First-principles data

We ran DFT (r2SCAN) on the (11-20) surface of LiLa2TaO6 in R-3 (5.7 Å film) (remark: doubtful: it includes the strain energy of another functional's geometry) and found that its surface energy is 1.08 J/m². When the (100) surface of Hg3ZnTe4 in I-42m (6.4 Å film) is calculated with hybrid DFT (HSE06) (remark: doubtful: it includes the strain energy of another functional's geometry), the surface energy is 0.37 J/m².